First-principles data

Formula & Space group & Theory & Average distance from Nb to its 16 nearest neighbors [angstrom] & Average distance from W to its 16 nearest neighbors [angstrom] \\
\hline
NbW$_{3}$Ni$_{4}$Ge$_{4}$ & Pm, monoclinic & r2SCAN & 2.931 & 2.919 \\